DFT results

We ran DFT (PBEsol) on the (001) facet of erlichmanite (OsS2) (thickness t = 8.4 Å) and found that its surface energy is 1.64 J/m².